DFT results

* C5H11NO2 (P21/c), pressure: 6 GPa: HSE06+D3(BJ) calculated minimum direct energy gap 7.456 eV
* Pb3HfTi2O9 (Pm): HSE06 calculated band gap E_g 3.3 eV
* rocksalt CsH (Fm-3m): PET-OMat-S (machine-learned potential) G_VRH 6.91 GPa, E_Hill 16.66 GPa, C11 21.33 GPa, C12 3.51 GPa, C44 5.82 GPa, ν_VRH 0.206
* SrPtGa (P213): PET-OMat-S (machine-learned potential) (remark: without LO-TO splitting) maximum zone-center phonon frequency (no LO-TO splitting) 218 cm-1
* AlCo3Ti2 (R-3m): SevenNet-l3i5 (machine-learned potential) G_VRH 60.23 GPa, E_Hill 163.3 GPa, C11 285.9 GPa, C12 130.9 GPa, C13 143.5 GPa, C33 292.7 GPa
* NaLiCuF6 (P-31m): PBEsol net spin moment 0.2 μB/atom
* CaMoO3 (I4/mcm): WC density of states N(E) averaged over approximately E_F ± 0.4 eV 0.463 states/eV per atom
* AlLiAuSc (F-43m): r2SCAN hole effective mass (harmonic mean over directions) 0.393 m_0, G_VRH 63.66 GPa, E_Hill 157.4 GPa, C11 150.0 GPa, C12 74.16 GPa